Calculated properties

## Sr2NH (R-3m)
PBE results
ΔEf: -0.61 eV per atom

## CsCr5Te4Se4 (C2/m)
r2SCAN results
ΔEf: -0.75 eV per atom

## LaTaN3 (Pmmm)
r2SCAN results
ΔEf: -1.21 eV per atom

## Ca2GeICl4 (P-3m1)
r2SCAN+rVV10 results
ΔEf: -2.12 eV per atom

## VIr8 (I4/mmm)
PBE results
ΔEf: -0.21 eV per atom

## Cs7Th6ICl30 (R-3)
r2SCAN+rVV10 results
ΔEf: -2.52 eV per atom

## LaPtP (P6_3/mmc)
r2SCAN results
ΔEf: -1.55 eV per atom

## Ca2RuO4 (Pbca)
r2SCAN results
ΔEf: -2.38 eV per atom

## Cu3VO4 (I-42m)
r2SCAN+U results
ΔEf: -1.28 eV per atom

## WMnB (P-62m)
r2SCAN results
ΔEf: -0.33 eV per atom

## Ba2TaReO6 (Fm-3m)
r2SCAN results
ΔEf: -2.77 eV per atom

## InNb2Mo2O6 (P4/mbm)
r2SCAN results
ΔEf: -2.00 eV per atom

## Zr3Zn2 (P4_2/mnm)
PBE results
ΔEf: -0.19 eV per atom

## Mo5Be2B4 (Cmmm)
r2SCAN results
ΔEf: -0.44 eV per atom

## MnRuRhP (P4/nmm)
r2SCAN results
ΔEf: -0.39 eV per atom

## CeSc3Al4 (R-3m)
r2SCAN results
ΔEf: -0.41 eV per atom